DFT results

compound  space group  case  functional  remark  result
Ba1 P8  #2  O incorporated on the P sublattice, 2i, frac. coords. 0.1 0.38 0.67, growth conditions minimizing the defect's E_form  r2SCAN with HSE06 band edges  -  defect formation energy ΔHD,q (q = +1, EF = EV) 1.66 eV; defect formation energy ΔHD,q (q = 0, EF = EV) 2.52 eV; defect formation energy ΔHD,q (q = -1, EF = EV) 2.60 eV
stannite Cu2CdSiTe4  #121  Ni incorporated on the Cu sublattice, defect formation energy minimized over growth conditions  r2SCAN+rVV10 with HSE06 band edges  -  defect formation energy ΔHD,q (q = +1, EF = EV) 1.08 eV; defect formation energy ΔHD,q (q = 0, EF = EV) 1.44 eV; defect formation energy ΔHD,q (q = -1, EF = EV) 2.43 eV
Ba1 Ca5 Te6  #12  Ba antisite on the Ca site, Wyckoff site 4g, x = 0, y = 0.33, z = 0, growth conditions minimizing the defect's E_form  r2SCAN+rVV10 with HSE06 band edges  -  defect formation energy ΔHD,q (q = 0, EF = EV) 0.31 eV
Ag1 Cu1 Ga2 Se4  #82  Ag monovacancy, defect formation energy minimized over growth conditions  r2SCAN with HSE06 band edges  -  defect formation energy ΔHD,q (q = 0, EF = EV) 0.50 eV; defect formation energy ΔHD,q (q = -1, EF = EV) 0.55 eV
calcium thiogallate (CaGa2S4)  #70  Ga antisite on the S site, lattice site 32h, frac. coords 0.0 0.34 0.5, in the growth limit where the defect forms most readily  r2SCAN with HSE06 band edges  further charges may be stable  defect formation energy ΔHD,q (q = -3, EF = EV) 12.63 eV
As2 Ba1 O8 Zn2  #14  K incorporated on the Ba sublattice, defect formation energy minimized over growth conditions  r2SCAN with HSE06 band edges  -  defect formation energy ΔHD,q (q = +1, EF = EV) 1.57 eV; defect formation energy ΔHD,q (q = 0, EF = EV) 1.61 eV; defect formation energy ΔHD,q (q = -1, EF = EV) 3.10 eV
Ag1 Ni1 S3 Sb1  #19  Te incorporated on the Sb sublattice, defect formation energy minimized over growth conditions  r2SCAN with HSE06 band edges  -  defect formation energy ΔHD,q (q = +1, EF = EV) 0.46 eV; defect formation energy ΔHD,q (q = 0, EF = EV) 1.45 eV; defect formation energy ΔHD,q (q = -1, EF = EV) 2.65 eV
keutschite (AgCu2AsS4)  -  Cu monovacancy, defect formation energy minimized over growth conditions  r2SCAN with HSE06 band edges  -  defect formation energy ΔHD,q (q = 0, EF = EV) 0.56 eV; defect formation energy ΔHD,q (q = -1, EF = EV) 0.60 eV